First-principles data

Formula  Space group  System  Functional  Lowest optical phonon frequency at Γ (imaginary shown as negative) [cm^-1]
YRbSTe  R3m, #160  same cell size and shape as CsYSTe  HISS  54.45
Ga2AlPAs2  I-4m2, #119  [100] axis strained by +3%, remaining dimensions unchanged  PBEsol  81.08
Ga5N2As3  R3m, #160  -  r2SCAN  48.81
In5P2As3  I-4m2  -  r2SCAN  46.28
GaCu2LuS4  I-4, #82  -  PET-OMat-S (machine-learned potential)  55.05
TlAg2  Cm, #8  same cell size and shape as Ag2Al  PBEsol  66.49
ZnGePAs  R3m, #160  at 2 GPa  r2SCAN  68.29
PbZrSr2O6  Pm, #6  -  HSE06  54.04
Al2InNAs2  P3m1, #156  (0001) biaxial strain, ε = -1.5%  r2SCAN  57.84
PbLaKF6  P3, #143  -  SevenNet-0 (machine-learned potential)  28.00
Rh2Ru4NbTa  P4/mmm, #123  -  PET-OMat-S (machine-learned potential)  104.9
ScGdO2  R-3m, #166  -  PBEsol  130.0